| Compound | Space group | Theory | Result |
|---|---|---|---|
| Ag2Zn3 | I4/mmm, tetragonal | DFT-r2SCAN | Ag 4d electron count per atom (filled states) 9.9; occupied Ag 4d band center relative to the Fermi level -5.48 eV; Zn 3d electron count per atom (filled states) 10; occupied Zn 3d band center relative to the Fermi level -7.92 eV |
| Rb3NpPu3Te8 | R-3m, rhombohedral | r²SCAN+rVV10 | Rb 4p electron count per atom (filled states) 6.0; band center ε_4p − E_VBM of occupied Rb states -11.23 eV; Np 6d electron count per atom (filled states) 2.3; Np 5f electron count per atom (filled states) 4.0; band center ε_5f − E_VBM of occupied Np states -1.12 eV; Pu 6d electron count per atom (filled states) 2.1 |
| La2RhZn | P2/m | DFT-r2SCAN | La 5d electron count per atom (filled states) 2.4; occupied La 5d band center relative to the Fermi level -2.00 eV; La 4f electron count per atom (filled states) 0.2; occupied La 4f band center relative to the Fermi level -1.67 eV; Rh 4d electron count per atom (filled states) 8.4; occupied Rh 4d band center relative to the Fermi level -2.38 eV |
| ThHfCo2H6 | R-3m, rhombohedral | DFT-r2SCAN | Th 6d electron count per atom (filled states) 2.6; occupied Th 6d band center relative to the Fermi level -4.34 eV; Th 5f electron count per atom (filled states) 0.6; occupied Th 5f band center relative to the Fermi level -2.71 eV; Hf 5d electron count per atom (filled states) 3.1; occupied Hf 5d band center relative to the Fermi level -3.25 eV |